Computed values

Task: estimate the rev-vdW-DF2 result for SiMe2Cl2 adsorbed on bare C54-TiSi2(001) (undissociated, 0.64 molecules/nm²) (remark: the thin slab distorts; the surface is metastable, as it has a lower form; at best metastable, as a reacted form is lower in r2SCAN+rVV10).
Answer: min. d(Cl–Ti), adsorbate Cl to surface Ti 2.73 angstrom